According to MACE-MPA-0+D3(BJ) (machine-learned potential), AgNCO (Cmcm, No. 63) has a volume of 15.5 Å³/atom.